Simulation summary

Crystal; Space group; Case; Method; Remark; Calculated smallest direct gap [eV]
ZnTiP2O8; #12; -; PBEsol; -; 2.273
InGa2TeSe2; -; sheet, +1% uniaxial strain in its plane, at right angles to a shortest lattice vector; SCAN; -; 1.488
Y2O2Te; #139; -; LDA; -; 2.125
C2N2Te3; Pnma; -; evGW0@PBEsol; -; 3.033
Cs2SnF6; #225; -; HSE06; -; 8.153
In3Ga3AsP5; #6; -; mBEEF; -; 1.401
HfSn3O8; #3; -; HSE06@PBE; -; 4.143
cubic GeTe; #225; -; r2SCAN; -; 0.189
HfTi7O16; #1; -; GW (G₀W₀@r²SCAN); -; 3.884
InGa3Sb3As; #160; ε_[11-20] = -1%, uniaxial; r2SCAN; -; 0.176
C2H8N2; P21/c; at 2 GPa; r²SCAN+D3(BJ); -; 5.056
ScAgHfSe4; #74; -; PBEsol; doubtful: the gap is so narrow that the bands may be crossed or inverted; 0.113
RbLiHfF6; #149; -; WC; -; 7.589
C2N2O; #64; -; optPBE-vdW; -; 4.610
Al2InAs3; #36; ε_[001] = -0.75%, uniaxial; PBEsol; -; 1.204
Sr2BiNbO6; #12; -; DD-RSH-CAM; -; 3.702